Calculated properties

CaBi2O4 in C2/m, (001) surface, 12.2 Å film
functional: r2SCAN+D3(BJ)-ATM
surface energy γ: 0.36 J m-2

CoNiSn4 in No. 166, (11-20) face, thickness t = 6.5 Å
functional: HSE06 hybrid DFT
remark: doubtful: it includes the strain energy of another functional's geometry
surface energy γ: 0.95 J m-2

V5Al3 in No. 119, (100) face, thickness t = 3.7 Å
functional: HSE06 hybrid DFT
remark: doubtful: it includes the strain energy of another functional's geometry
surface energy γ: 2.38 J m-2

TlIO4 in I41/a, (100) surface, 8.8 Å film
functional: r2SCAN+SOC
surface energy γ: 0.23 J m-2

Mg2Si3O8 in C2/m, (110) surface, 4.7 Å film
functional: r2SCAN meta-GGA
surface energy γ: 1.08 J m-2

AlSb in No. 136, (100) face, thickness t = 15.0 Å
functional: PBEsol+D3(BJ)
remark: doubtful: it includes the strain energy of another functional's geometry
surface energy γ: 0.58 J m-2

SrRuRhP2 in I-4m2, (100) surface, 5.9 Å film
functional: HSE06 hybrid DFT
remark: doubtful: it includes the strain energy of another functional's geometry
surface energy γ: 1.55 J m-2

Ti2Co2Pd in P4/mbm, (100) surface, 6.7 Å film
functional: r2SCAN meta-GGA
surface energy γ: 2.28 J m-2

Zr3PdAu2Zn3 in P-62m, (10-10) surface, 6.4 Å film
functional: HISS
remark: doubtful: it includes the strain energy of another functional's geometry
surface energy γ: 2.02 J m-2

Pd3Ag4 in No. 71, (010) face, thickness t = 9.9 Å
functional: r2SCAN meta-GGA
surface energy γ: 1.38 J m-2

MgRh5Zn4 in No. 123, (110) face, thickness t = 4.2 Å
functional: DFT (PBEsol)
surface energy γ: 1.87 J m-2

Ba2Pt2In in No. 15, (010) face, thickness t = 12.4 Å
functional: HSE06 hybrid DFT
remark: doubtful: it includes the strain energy of another functional's geometry
surface energy γ: 0.76 J m-2

BaSr3Zn2 in C2/m, (110) surface, 12.8 Å film
functional: r2SCAN+D3(BJ)-ATM
surface energy γ: 0.59 J m-2

La4SbSe2S in No. 74, (110) face, thickness t = 6.1 Å
functional: HISS
remark: doubtful: it includes the strain energy of another functional's geometry
surface energy γ: 0.51 J m-2

Sc4PtIn3 in P4/mmm, (110) surface, 9.1 Å film
functional: DFT (PBEsol)
surface energy γ: 1.12 J m-2

B3N2P in No. 119, (100) face, thickness t = 6.9 Å
functional: PBEsol+D3(BJ)
remark: doubtful: it includes the strain energy of another functional's geometry
surface energy γ: 1.91 J m-2